Calculated properties

- In3Al3P5Bi in Cm: DFT-PBEsol hole mass (harmonic mean over directions) 0.176 m_e, shear modulus (Hill average) 32.43 GPa, Young's modulus (Hill average) 83.77 GPa, Poisson's ratio (Hill average) 0.292, longitudinal speed of sound in a polycrystal 4.969 km/s